formula  case  method  remark  result
decomposition of surface-bound NHNH to 2 surface-bound NH fragments on nitrogen/titanium-terminated TiN(100)  -  r²SCAN+rVV10//rev-vdW-DF2  not checked against measurements  reaction energy with each species adsorbed separately -0.27 eV
cyclo[C(CH2CH3)(O)CCCHCH](ads) on Ru(10-15)  -  RPBE//rev-vdW-DF2  the same calculation in rev-vdW-DF2 missed its lab check  formation energy referenced to gas-phase CH4, H2O and H2 8.87 eV
isolated S⁰–Cd⁰ atom pair  lowest electronic state located, positive if the negative end points away from Cd  scalar-relativistic r²SCAN  -  dipole at 1.2 Å internuclear separation 1.71 D; dipole at 1.3 Å internuclear separation 2.14 D; dipole at 1.4 Å internuclear separation 2.61 D; dipole at 1.5 Å internuclear separation 3.11 D; dipole at 1.6 Å internuclear separation 3.61 D; dipole at 1.8 Å internuclear separation 4.53 D
CH2CNH on the Ni/Si-terminated (111) surface of NiSi  -  detailed balance with unit sticking on optB88-vdW//rev-vdW-DF2  the same calculation in rev-vdW-DF2 missed its lab check on binding energies  lg(k_des/s⁻¹) at T = 200 °C -7.9; lg(k_des/s⁻¹) at T = 300 °C -3.2; lg(k_des/s⁻¹) at T = 400 °C 0.0
gas-phase ion-pair formation e⁻ + TiCpBr3 → TiBr3⁻ + Cp⁺ + e⁻  -  PBE0-D3(BJ)//ωB97X-D3(BJ)  not checked against measurements  thermochemical threshold Eth(0 K) 9.13 eV
polar orthorhombic (Pca21) ZrO2 with La on 12.5% of the cation sites and compensating vacancies on 3.12% of the O sites  (001) film at +2% biaxial strain, one quasi-random Zr28La4O62 cell, single domain, axis 1 the long one and 3 along the polarization as counted from fluorite  r²SCAN  not checked against measurements; the polar phase is strongly distorted  e33 -0.54 C/m2; e31 -1.82 C/m2; e32 -1.64 C/m2; e15 -0.11 C/m2; e24 0.84 C/m2
4H-CSi  N-vacancy pair (N_C–V_C), lowest formation energy configuration for each q  HSE06  its two charges lie on unlike sites or axes; not checked against measurements  (0/1+) thermodynamic transition level above the valence band edge 1.82 eV; rate of change with pressure of ET − EV for the (+1/0) level 13 meV/GPa; d(EC − ET)/dp, +1/0 level -11 meV/GPa
freestanding (110)-oriented monoclinic HfO2 (P21/c) thin film with a thickness of 8 cation layers  38 Å² surface cell, 1 HF added to each of the top and bottom faces  r²SCAN+rVV10  the same calculation in HSE06 missed its lab check; sensitive to the arrangement of H; the k-mesh can miss a band edge  IP (bulk VBM, average of both sides) 7.75 eV
L12 Rh3Zr  monocrystalline with (001) top facet, current flow in the plane of that facet and normal to [100], zero surface specularity  r²SCAN + a Boltzmann size-effect model  not checked against measurements; its bulk resistivity comes from a calculation that missed its lab check  resistivity of a 5 nm wide square wire at 295 K 23.3 μΩ-cm; resistivity of a 10 nm wide square wire at 295 K 17.7 μΩ-cm; resistivity of a 20 nm wide square wire at 295 K 14.7 μΩ-cm
TS1 (aqueous In–P cleavage by HF2⁻, In(OH)2(H2O)-PH2 cluster model of InP)  3 further explicit waters, etchant at 1 mol/L, a path on which the metal first binds the new group; at this point: In-F forms  ωB97M-V/SMD//B3LYP-D4  -  Wiberg bond order between the central In and the leaving P 0.94; charge of the central In in Knizia's intrinsic atomic orbital scheme 1.36 e; partial charge on the leaving phosphorus from intrinsic atomic orbital analysis -0.24 e; Wiberg index of the developing In···F bond 0.13
gaseous CoMe(CO)2  name: dicarbonyl(methyl)cobalt  ωB97X-D3(BJ)  -  zero-point energy EZP 1.353 eV
Al(CH3)2ClI* on Al-terminated θ-CuAl2(001)  -  rev-vdW-DF2  -  nearest surface Al distance from adsorbate Cl 2.42 Å; nearest surface Al distance from adsorbate I 2.82 Å; Al-C bond length of the adsorbed species 1.96 Å; Al-Cl bond length of the adsorbed species 2.31 Å; Al-I bond length of the adsorbed species 2.71 Å
monoclinic (P21/c) ZrO2 with Ge on 12.5% of the cation sites, with the dopants filling adjacent cation planes in turn, normal to the polar phase's a axis  stress-free, Zr28Ge4O64 cell  LDA  not checked against measurements  average ion-clamped dielectric constant ε∞ 5.26
amorphous Si3N4 with 4.3 NH2 and 4.3 NH per nm²  etch step (*N)2SiF2 + HF(g) → (*N)SiF3 + *NH (HF breaking the Si-N back bond; once the site has reacted with 1 HF), at the Si that starts bonded to F at 1.59, F at 1.61, N at 1.73 and N at 1.75 Å, whose 1.73 Å bond breaks, 1.16 nm² cell  HSE06-D3(BJ)//r²SCAN+rVV10  one patch of a glass that a learned potential made; one site of one small amorphous model; the surface is metastable, as it has a lower form  theoretical thin-slab energy gap before the reaction step, taking surface states into account 4.71 eV; HOMO level of the slab before the etch step (E_vac = 0) -5.53 eV; vacuum-referenced lowest unoccupied eigenvalue of the slab prior to the step -0.82 eV
amorphous InGaZnO4  O atom (bonded to 1 In and 2 Ga; 3.77 Å from the defect) at an O vacancy (charge +2; the missing O was bonded to 3 In and 1 Ga; nearest metals In at 2.1 Å, Ga at 2.3 Å, In at 2.5 Å, In at 3.0 Å and Ga at 3.3 Å)  r²SCAN  such values missed their lab check; a learned potential made the glass; includes a lasting rearrangement of the glass  oxygen-17 quadrupolar coupling C_Q 5.27 MHz; electric field gradient asymmetry parameter 0.10
a free-standing (111) film of 5 cation layers cut from polar orthorhombic (Pca21) ZrO2  polar axis c, with 1 × (O replaced by 2 F) on each face per 46 Å² cell  r²SCAN+rVV10  not checked against measurements; it may have no barrier to the lower form; only metastable  deviation of the cation interplanar spacing d_1,2 from its bulk value (planes indexed from the surface with positive polarization charge) -1.1 %; deviation of the cation interplanar spacing d_2,3 from its bulk value (planes indexed from the surface with positive polarization charge) 1.0 %; deviation of the cation interplanar spacing d_3,4 from its bulk value (planes indexed from the surface with positive polarization charge) 1.1 %; deviation of the cation interplanar spacing d_4,5 from its bulk value (planes indexed from the surface with positive polarization charge) 1.4 %